* alpha-aluminum(III) oxide, Al-site Os (Os_Al), net magnetization 3 μB (q = +2), 2 μB (q = +1): HISS (remark: such values missed their lab check) reorganisation energy λ for q = +2, starting at the q = +1 equilibrium geometry 1.12 eV, HR factor, q = +2, starting at the q = +1 geometry 13, effective vibrational energy ħΩ of the charge +2 state along the +2/+1 configuration coordinate 80 meV, reorganisation energy λ for q = +1, starting at the q = +2 equilibrium geometry 1.13 eV, HR factor, q = +1, starting at the q = +2 geometry 13, effective vibrational energy ħΩ of the charge +1 state along the +2/+1 configuration coordinate 80 meV